Ca₂HfZrSbP₃ in Pm; rev-vdW-DF2; average volume per atom 22.6 A^3/atom
Fr4ZnAs2 in R-3m; PET-MAD-S 1.6 (machine-learned potential); second-order elastic constant C44 1.95 GPa; frequency of the highest optical mode at Γ in the computed cell 342.2 cm⁻¹; Poisson's ratio (Voigt–Reuss–Hill average) 0.395; vL (polycrystal) 1.925 km/s; shear sound speed (polycrystalline) 0.802 km/s; θD from elastic constants 75.38 K
Tl₂PdF₃Br in Amm2; PBEsol; directionally averaged hole effective mass (harmonic mean) 0.917 m₀; G_VRH 8.13 GPa; isotropic Young's modulus in the Voigt–Reuss–Hill (VRH) scheme 21.69 GPa; frequency of the highest optical mode at Γ in the computed cell 498.4 cm⁻¹; Poisson's ratio (Voigt–Reuss–Hill average) 0.334; vL (polycrystal) 2.146 km/s
YSc3Ag4 in Im-3m; PET-OMAD-S (machine-learned potential); compression modulus 80 GPa
CdSc₂O in R3m; r2SCAN; enthalpy of formation -1.66 eV per atom
Ir₄As₄Te₃Se in R3; r2SCAN; average volume per atom 19.4 A^3/atom
CdHgZn₂S₄ in I4̄2m; EV93; calculated bandgap energy 1.63 eV
MgCN₂ in R3̄m, +1% biaxial strain in the (11-20) plane; SevenNet-0 (machine-learned potential); E_strain 1.702 meV atom⁻¹; mean in-plane stress σ∥ (positive = tensile) 2.417 GPa